* CrCoAs (space group P$\bar{6}$2m, no. 189): DFT-r2SCAN states at the Fermi level per eV per atom of its element (Cr 3d) 0.21, states at the Fermi level per eV per atom of its element (Co 3d) 0.75, states at the Fermi level per eV per atom of its element (As 4s) 0.022, states at the Fermi level per eV per atom of its element (As 4p) 0.085